DFT-r2SCAN run on Ca2CsHfNb2O10Rb [#14] finished: net magnetization = 0.00 μ_B/atom